Simulation summary

CeGdAu [Pnma]
functional: r²SCAN
enthalpy of formation: -0.6 eV atom⁻¹

RbGd3O4F2 [P-3m1]
functional: r2SCAN+rVV10
enthalpy of formation: -3.6 eV atom⁻¹